We ran PBEsol + a wind-force scattering model on the migration of a substitutional Mo impurity atom into a neighboring V_Ag in Ag in #225 (d = 2.9 Å, Δ(x, y, z) = (0, 0.5, 0.5) in fractional coordinates) (remark: the same calculation in r2SCAN missed its lab check; the functionals differ widely; not relaxed in its magnetic state) and found that its electron-wind coefficient K, the wind's effective charge times the resistivity (negative if pushed along the electron flow) (current along the jump) is -527 μΩ cm. We ran LAK + a wind-force scattering model on the jump of one solute V atom into a neighboring Ru vacancy in Ru in P63/mmc (2.64 Å jump with fractional vector 0.33, 0.67, 0.5) (remark: the same calculation in r2SCAN missed its lab check; its sign is often wrong in transition metals) and found that its electron-wind coefficient K, the wind's effective charge times the resistivity (negative if pushed along the electron flow) (current along the jump) is 133 μΩ cm. When the jump of one solute Ni atom into a neighboring Rh vacancy in Rh in Fm-3m (2.69 Å jump with fractional vector 0, 0.5, 0.5) is calculated with RPBE + a wind-force scattering model (remark: the same calculation in r2SCAN missed its lab check; not relaxed in its magnetic state; the calculated sign isn't robust; its sign is often wrong in transition metals), the electron-wind coefficient K, the wind's effective charge times the resistivity (negative if pushed along the electron flow) (current along the jump) is -13 μΩ cm. When the jump of one host Al atom into a neighboring Al vacancy in CuAl2 in I4/mcm (2.7 Å jump with fractional vector -0.32, -0.32, 0) is calculated with PBEsol + a wind-force scattering model (remark: the same calculation in r2SCAN missed its lab check), the electron-wind coefficient K, the wind's effective charge times the resistivity (negative if pushed along the electron flow) (current along the jump) is -57 μΩ cm. We ran LAK + a wind-force scattering model on the migration of a substitutional Ge impurity atom into a neighboring V_Mo in Mo in #229 (d = 2.73 Å, Δ(x, y, z) = (0.5, 0.5, 0.5) in fractional coordinates) (remark: the same calculation in r2SCAN missed its lab check; its sign is often wrong in transition metals) and found that its electron-wind coefficient K, the wind's effective charge times the resistivity (negative if pushed along the electron flow) (current along the jump) is 69 μΩ cm. When the migration of a substitutional Si impurity atom into a neighboring V_Ta in Ta in #229 (d = 2.86 Å, Δ(x, y, z) = (0.5, 0.5, 0.5) in fractional coordinates) is calculated with RPBE + a wind-force scattering model (remark: the same calculation in r2SCAN missed its lab check; its sign is often wrong in transition metals), the electron-wind coefficient K, the wind's effective charge times the resistivity (negative if pushed along the electron flow) (current along the jump) is 106 μΩ cm. When the jump of one host Ni atom into a neighboring Ni vacancy in Ni2Al3 in P-3m1 (4.01 Å jump with fractional vector 1, 1, 0) is calculated with RPBE + a wind-force scattering model (remark: the same calculation in r2SCAN missed its lab check; its sign is often wrong in transition metals; the jump passes through an intermediate minimum), the electron-wind coefficient K, the wind's effective charge times the resistivity (negative if pushed along the electron flow) (current along the jump) is -326 μΩ cm. We ran PBEsol + a wind-force scattering model on the vacancy-mediated Cu self-diffusion jump in AlCu in #12 (Cu(2a) → Cu(4i) jump, d = 2.54 Å, fractional displacement (0.11, 0, -0.23), 4i site with nearest neighbor Al at 2.49 Å, β = 125°) (remark: the same calculation in r2SCAN missed its lab check) and found that its electron-wind coefficient K, the wind's effective charge times the resistivity (negative if pushed along the electron flow) (current along the jump) is -109 μΩ cm. When the vacancy-mediated Zr self-diffusion jump in AlZr in #63 (d = 3.37 Å, Δ(x, y, z) = (1, 0, 0) in fractional coordinates) is calculated with LAK + a wind-force scattering model (remark: the same calculation in r2SCAN missed its lab check; the calculated sign isn't robust; its sign is often wrong in transition metals), the electron-wind coefficient K, the wind's effective charge times the resistivity (negative if pushed along the electron flow) (current along the jump) is -7 μΩ cm. We ran PBEsol + a wind-force scattering model on the vacancy-mediated Zr self-diffusion jump in ZrAl3 in #221 (d = 4.09 Å, Δ(x, y, z) = (1, 0, 0) in fractional coordinates) (remark: the same calculation in r2SCAN missed its lab check; may depend on the cell's size; another atom leaves its site on the way; its sign is often wrong in transition metals) and found that its electron-wind coefficient K, the wind's effective charge times the resistivity (negative if pushed along the electron flow) (current along the jump) is -464 μΩ cm. We ran PBEsol + a wind-force scattering model on the vacancy-mediated Al self-diffusion jump in YAl3 in #194 (d = 3.56 Å, Δ(x, y, z) = (0.57, 0.57, 0) in fractional coordinates) (remark: the same calculation in r2SCAN missed its lab check; its sign is often wrong in transition metals) and found that its electron-wind coefficient K, the wind's effective charge times the resistivity (negative if pushed along the electron flow) (current along the jump) is -187 μΩ cm. When the vacancy-mediated Rh self-diffusion jump in RhSi in #62 (d = 3.01 Å, Δ(x, y, z) = (0, -0.5, 0.4) in fractional coordinates) is calculated with RPBE + a wind-force scattering model (remark: the same calculation in r2SCAN missed its lab check; may be far off, as the crystal has few carriers; its sign is often wrong in transition metals), the electron-wind coefficient K, the wind's effective charge times the resistivity (negative if pushed along the electron flow) (current along the jump) is 38 μΩ cm. When the vacancy-mediated Ca self-diffusion jump in CaAl2 in #227 (d = 3.46 Å, Δ(x, y, z) = (0.25, 0.25, 0.25) in fractional coordinates) is calculated with PBEsol + a wind-force scattering model (remark: the same calculation in r2SCAN missed its lab check), the electron-wind coefficient K, the wind's effective charge times the resistivity (negative if pushed along the electron flow) (current along the jump) is -52 μΩ cm. We ran RPBE + a wind-force scattering model on the migration of a substitutional Ag impurity atom into a neighboring V_W in W in #229 (d = 2.74 Å, Δ(x, y, z) = (0.5, 0.5, 0.5) in fractional coordinates) (remark: the same calculation in r2SCAN missed its lab check; its sign is often wrong in transition metals) and found that its electron-wind coefficient K, the wind's effective charge times the resistivity (negative if pushed along the electron flow) (current along the jump) is -83 μΩ cm. When the vacancy-mediated Al self-diffusion jump in AlRh in #221 (d = 2.98 Å, Δ(x, y, z) = (1, 0, 0) in fractional coordinates) is calculated with r²SCAN + a wind-force scattering model (remark: this method missed its lab check; the calculated sign isn't robust; its sign is often wrong in transition metals), the electron-wind coefficient K, the wind's effective charge times the resistivity (negative if pushed along the electron flow) (current along the jump) is -5 μΩ cm. We ran LAK + a wind-force scattering model on the jump of one host Hf atom into a neighboring Hf vacancy in HfSi2 in Cmcm (3.66 Å jump with fractional vector -1, 0, 0) (remark: the same calculation in r2SCAN missed its lab check; another atom leaves its site on the way; its sign is often wrong in transition metals) and found that its electron-wind coefficient K, the wind's effective charge times the resistivity (negative if pushed along the electron flow) (current along the jump) is -167 μΩ cm.